At the r2SCAN+U level, NiYBaO4 (space group I4mm, No. 107) shows a mean Bader charge on barium atoms of 1.53 e, a mean Bader charge on yttrium atoms of 2.22 e, a mean Bader charge on nickel atoms of 1.38 e and a mean Bader charge on oxygen atoms of -1.28 e. At the r2SCAN level, TaMn3Na4S8 (space group R-3m, No. 166) shows a bare plasma frequency ωpl of 1.57 eV, a vF,rms of 2.39 ×10⁵ m/s, a resistivity–mean free path product (ρλ) of 51.5 ×10⁻¹⁶ Ω m², an ωp,min of 0.56 eV, a maximum plasma frequency of 1.89 eV and a ρλ along the most favorable axis of 36.6 ×10⁻¹⁶ Ω m². According to r2SCAN shifted to the HSE06 gap, SrZnOSe (space group Pnma) has an index of refraction for a-polarized light (589 nm) of 2.14, a refractive index along the b axis at 589 nm of 2.32 and a refractive index at 589 nm for light polarized along c of 2.16. At the r2SCAN level, AgCa2 (space group Pnma, No. 62) shows a daylight transmission at 10 nm thickness of 57 %, a hyperbolic window width of 0.00 eV and an average interband ε₂ between 800 and 2500 nm of 29.